First-principles data

Task: estimate the HSE06@PBE result for Tl2ClI in Amm2 ((001) in-plane biaxial strain of -1.6%).
Answer: calculated smallest direct gap 2.114 eV